We ran r2SCAN meta-GGA on copper at the Σ5 (210)[001] symmetric tilt grain boundary in bcc molybdenum (substituting for Mo 0.3 Å from the boundary plane, one solute atom per 0.89 nm²) (remark: this method missed its lab check) and found that its segregation energy from a substitutional site in bulk Mo (negative if bound) is -1.05 eV.